compound, space group, system, theory, result
FePt₅, "P6̄2m, #189", "(101̄0) facet, 16.5 Å slab", PBEsol, average DOS within approximately ±0.2 eV of the Fermi level 1.237 states/eV per atom; degree of spin polarisation around EF 1.20 %; maximum atom-resolved spin moment 3.262 Bohr magnetons
La5P4Sb, C2/m, "(100) surface, 12.4 Å film", r2SCAN, average DOS within approximately ±0.2 eV of the Fermi level 0.177 states/eV per atom